Calculated properties

Compound, Case, Functional, Remark, Result
Ru(cyclo[CH2CHCHCHCHCH]) adsorbed on Ru/Si-terminated CsCl-type RuSi(110) precovered with 14.4 Si per nm², lateral cell area: 0.97 nm², r2SCAN+rVV10//rev-vdW-DF2, the same calculation in rev-vdW-DF2 missed its lab check on clean surfaces, "formation energy (reference species: Ru(s), CH₄(g), H₂(g)) 5.79 eV; change in adsorption energy relative to the clean surface (positive = weaker binding) -1.01 eV"
Mo(PhEt) adsorbed on Mo(321) precovered with 13.2 O per nm², "1.67 nm² cell, PhEt: ethylbenzene", RPBE//rev-vdW-DF2, the same calculation in rev-vdW-DF2 missed its lab check on clean surfaces; the layer has a lower arrangement that the search missed, "formation energy (reference species: Mo(s), CH₄(g), H₂(g)) 8.48 eV"
CH₃C(C)C(CH)CH₃ on Al/Ru-terminated RuAl(110), -, rev-vdW-DF2, this method missed its lab check, formation energy referenced to gas-phase CH₄ and H₂ 4.79 eV
Rh(C2H4) adsorbed on Rh(100), -, rev-vdW-DF2, this method missed its lab check, "formation energy (reference species: Rh(s), CH₄(g), H₂(g)) 1.65 eV"
interstitial H near the interface of SiO₂ on Si₀.₇₅Ge₀.₂₅(110) strained to Si, "9.4 Å into the Si0.75Ge0.25 from interface 2, bonded to 1 Ge + 1 Si at charge +1, bonded to 1 Si at charge -1, Fermi level at the VBM of Si0.75Ge0.25, against H2 molecules", HSE06, one site in one model; includes a wider rearrangement of the stack; not checked against measurements, formation energy of the defect with charge q = +1 1.11 eV; formation energy of the defect with charge q = 0 1.82 eV
CH₃NH(ads) on Pt(111), -, rev-vdW-DF2, this method missed its lab check, "energy of formation from CH₄(g), NH₃(g) and H₂(g) 0.61 eV"
AlH(N(CH3)2) adsorbed on Al/Cu-terminated θ-CuAl2(101), -, RPBE//rev-vdW-DF2, the same calculation in rev-vdW-DF2 missed its lab check, "formation energy referenced to solid Al and gas-phase CH₄, NH₃ and H₂ 1.83 eV"
Ga replacing Si near the interface of Si₃N₄ on the polar GaN surfaces, "5.0 Å into the amorphous Si3N4 from interface 2, the N face, (000-1), of GaN against Si3N4, at a site bonded to 4 N, Fermi level at the VBM of GaN, against α-Ga and Si", r2SCAN, one site in one model; not checked against measurements, formation energy of the defect with charge q = +1 0.81 eV; formation energy of the defect with charge q = 0 1.98 eV; formation energy of the defect with charge q = -1 3.63 eV
"H_i defect in amorphous In-Mg-Zn oxide, cation ratio In:Mg:Zn = 3:1:2", "averaged over 3 sites with 2 In around the site, EF at the CBM, relative to ½H₂", HSE06, a learned potential made the glass; not checked against measurements, formation energy E_f of the -1 charge state (-1 state restricted to the hydride) 1.30 eV
an O vacancy near the interface of amorphous SiO2 on β-Ga2O3(-201), "1.7 Å into the β-Ga2O3 from interface 2, at a site bonded to 3 Ga, Fermi level at the VBM of β-Ga2O3, against O2 molecules", HISS, one site in one model; not checked against measurements, formation energy of the defect with charge q = 0 4.21 eV
SiClI adsorbed on Sc/Si-terminated ScSi(010) (axes c < a < b), -, RPBE//rev-vdW-DF2, the same calculation in rev-vdW-DF2 missed its lab check, ΔEf [HCl(g)/SiH₄(g)/HI(g)/H₂(g) reference] -2.47 eV
"O_i defect in amorphous In-Ga-Zn oxide, cation ratio In:Ga:Zn = 3:1:2", "site hosting a peroxo group at defect charge 0, one O neighboring Zn at 1.99 Å and In at 2.29 and 2.36 Å, its partner In at 2.15 and 2.48 Å, Fermi level at the bottom of the conduction band, with respect to 1/2 O₂", DD-PBE0, "a learned potential made the glass; not checked against measurements, and a related check on crystals missed; one site in one model", formation energy at charge 0 1.18 eV; formation energy at charge -2 -1.23 eV
Si vacancy near the interface of pseudomorphic Si₀.₅Ge₀.₅ on Si(001), "7.5 Å into the Si from interface 1, at a site bonded to 4 Si, Fermi level at the VBM of Si0.5Ge0.5, against Si", HISS, one site in one model; not checked against measurements, formation energy of the defect with charge q = +2 5.25 eV; formation energy of the defect with charge q = +1 4.91 eV; formation energy of the defect with charge q = 0 4.84 eV; formation energy of the defect with charge q = -1 5.18 eV; formation energy of the defect with charge q = -2 5.85 eV
OH on Ir(211) in the presence of preadsorbed acac (1.6 ligands/nm²), "1.82 nm² cell, acac: acetylacetonate", RPBE//rev-vdW-DF2, the same calculation in rev-vdW-DF2 missed its lab check on clean surfaces; the layer has a lower arrangement that the search missed; the search may have missed a lower arrangement of the layer, formation energy referenced to gas-phase H₂O and H₂ -0.20 eV
V_O near the SiO₂/Al₀.₂₅Ga₀.₇₅N interface on the polar faces of Al₀.₂₅Ga₀.₇₅N, "a-SiO₂/Al₀.₂₅Ga₀.₇₅N(000-1) N-face, interface 2, 4.7 Å into the a-SiO₂, site bonded to 2 Si, EF = E_VBM(Al₀.₂₅Ga₀.₇₅N), O₂ molecule reference", HSE06, one site in one model; its rebonding leaves an atom further out short of a bond; not checked against measurements, formation energy of the defect with charge q = +2 2.28 eV; formation energy of the defect with charge q = +1 4.57 eV
interstitial H near the interface of amorphous Al2O3 on bixbyite In2O3(001), "1.3 Å into the bixbyite In2O3 from interface 2, bonded to 1 O at charge +1, bonded to 1 In at charge -1, Fermi level at the VBM of bixbyite In2O3, against H2 molecules", HISS, one site in one model; not checked against measurements, formation energy of the defect with charge q = +1 -3.54 eV
"COOH* on Ru(10-15) bearing 2.4 pre-adsorbed N,N′-dimethylacetamidinate (Me-amd) ligands per nm²", "1.69 nm² cell, Me-amd: N,N'-dimethylacetamidinate", optB88-vdW//rev-vdW-DF2, the same calculation in rev-vdW-DF2 missed its lab check on clean surfaces, "energy of formation from H₂O(g), CH₄(g) and H₂(g) 0.64 eV"
interstitial H near the interface of SiO₂ on Si₀.₅Ge₀.₅(001) strained to Si, "1.1 Å into the amorphous SiO2 from interface 2, bonded to 1 O at charge +1, bonded to 1 Si at charge -1, Fermi level at the VBM of Si0.5Ge0.5, against H2 molecules", r2SCAN, one site in one model; its rebonding leaves an atom further out short of a bond; not checked against measurements, formation energy of the defect with charge q = 0 1.00 eV
interstitial H near the Si(001)/HfSiO₄ interface, "0.1 Å into the Si from interface 1, the upper (001) face of Si against HfSiO4, bonded to 1 O at charge +1, bonded to 1 Si at charge -1, Fermi level at the VBM of Si, against H2 molecules", HSE06, one site in one model; includes a wider rearrangement of the stack; not converged with the cell's size; not checked against measurements, formation energy of the defect with charge q = +1 -0.56 eV
In_As in the vicinity of the HfO₂/InAs(001) (In-terminated) interface, "5.0 Å into the InAs from interface 2, the lower cation-terminated (001) face of InAs against HfO2, at a site bonded to 4 In, Fermi level at the VBM of InAs, against tetragonal In and grey As", HISS, one site in one model; includes a wider rearrangement of the stack; its depth differs with its charge; a hybrid's energy for a metal is a doubtful reference; not checked against measurements, formation energy of the defect with charge q = +4 2.30 eV
"Cl_i defect in amorphous In-Ga-Zn oxide, cation ratio In:Ga:Zn = 1:1:4", "relative to ½Cl₂ with EF at the conduction band minimum, for a site whose q = -1 configuration is chloride, Cl bridging two Zn atoms at 2.32 and 2.67 Å", HISS, a learned potential made the glass; not checked against measurements; one site in one model, formation energy at charge -1 -1.92 eV
phosphorus vacancy near the heterointerface of pseudomorphic In₀.₅Ga₀.₅P grown on GaAs(001), "6.3 Å into the In0.5Ga0.5P from interface 1, at a site bonded to 2 Ga + 2 In, Fermi level at the VBM of GaAs, against black P", HISS, one site in one model; includes a wider rearrangement of the stack; not checked against measurements, formation energy of the defect with charge q = -3 7.58 eV
AlH(acac)/Al-terminated Ni₂Al₃(10-11), acac: acetylacetonate, r2SCAN+rVV10//rev-vdW-DF2, the same calculation in rev-vdW-DF2 missed its lab check, "formation energy referenced to solid Al and gas-phase CH₄, H₂O and H₂ 2.18 eV"
F_O in amorphous In-Ga-Zn-O (In:Ga:Zn = 2:2:1), "O position with first-shell In at 2.05, 2.13, 2.16 Å in the undefected host, EF at the CB minimum, (1/2)F₂ and (1/2)O₂ as energy references", r2SCAN, a learned potential made the glass; not checked against measurements; one site in one model; includes a lasting rearrangement of the glass, formation energy at charge -1 -0.19 eV